Crystal & Symmetry & Functional & Remark & Calculated bandgap energy [eV] \\
\hline
OsSrRb2O6 & #225 & DFT (PBEsol) & doubtful & 0.95 \\